First-principles data

Q: What does RPBE give for CaPd₂Cu₃ (space group P6/mmm)?
A: The adsorption energy of C by RPBE is 2.89 eV.